Compound; Symmetry; System; Method; Remark; Surface energy [J/m²]
Ti2Ni4Pd5Zn; P4/mmm; (100) surface plane; DFT (r2SCAN); -; 2.06
Sm4Be2Al2O11; C2; (20-1) surface plane; DFT (r2SCAN); -; 1.21
Zr5Sb3O; P6_3/mcm; (0001) surface plane; DFT (r2SCAN); perhaps lowered by a distortion; 0.97
Pd2CuAg; R-3m; (10-17) surface; r2SCAN+rVV10; -; 1.75
La7Mg5Hf3TaO24; P1; (01-1) surface plane; DFT (r2SCAN); -; 1.34
Ti3W3Re3Pd; P4/mmm; (110) surface; DFT (r2SCAN); -; 3.00
RaNbO3; P6_3/mmc; (10-11) surface plane; r2SCAN+rVV10; may be polar; 1.30
Ta2C; P-3m1; (10-10) surface plane; DFT (r2SCAN); -; 3.00
Zr2CO; P6_3mc; (10-10) surface plane; DFT (r2SCAN); -; 2.06
Co3Ni3GeP2; P-62m; (30-32) surface plane, spin-unpolarized; DFT (LDA); -; 2.11
NiGa4; I4/mmm; (105) surface, no spin; DFT (r2SCAN); -; 0.93
Y2C3Te; C2/m; (11-2) surface; r2SCAN+rVV10; -; 0.60